Simulation summary

* Mg-doped Σ7 (321)[1̄11] symmetric tilt grain boundary of fcc Rh, replacing Rh, 3.7 solute atoms per nm²: r2SCAN (remark: the solute changed the boundary's structure) nearest-neighbor Mg-Rh distance (shortest) 2.64 Å, magnesium solute charge by Bader partitioning 1.62 e, Δδn (normal expansion, relative to clean GB) 0.10 Å